First-principles data

We ran DFT (r2SCAN) on KBO2 [No. 36] and found that its magnetic moment is 0.00 μB per atom.
We ran DFT (r2SCAN) on NaMoO2 [No. 166] and found that its calculated band gap is 0.00 eV.
When CsCaBi [No. 62] is calculated with r2SCAN+rVV10, the bulk modulus is 22 GPa.
When Ca3Pt2Cu2Si4 [No. 71] is calculated with DFT (r2SCAN), the shear modulus is 38 GPa and the Young's modulus is 101 GPa.
We ran DFT (r2SCAN) on LiAg2F4 [I-42m] and found that its largest atomic moment is 0.32 μB, its magnetisation is 0.00 T and its lead of parallel spins over the best other order is -15 meV per magnetic atom.
When Ba2P2Se6 [No. 14] is calculated with hybrid DFT (HSE06), the calculated least direct gap is 3.23 eV.
We ran r2SCAN+rVV10 on Cd13Sb10 [No. 1] and found that its formation energy is -0.05 eV per atom.
We ran DFT (r2SCAN) on GdYMg2Au4 [No. 123] and found that its magnetic moment is 0.93 μB per atom.